At the PBEsol level, antiperovskite Co<sub>3</sub>SnC shows a bulk modulus of 239 GPa.

According to r2SCAN, Hf3O5 (I-4m2) has a density of 10.71 g/cm³, an energy above competing phases of 194 meV/atom and a cohesive energy of 7.54 eV/atom.

At the r2SCAN level, GaRuNbO6 (Pnc2) shows a formation energy of -2.02 eV/atom.

At the the RPA on formation and cohesion (on r2SCAN's orbitals) level, SrC<sub>2</sub> (C2/m, No. 12) shows a cohesive energy by the RPA of 5.49 eV per atom and a formation energy by the RPA of -0.24 eV per atom. As measured, SrC2 (tetragonal, I4/mmm) has a formation enthalpy of -75 kJ/mol (298.15 K).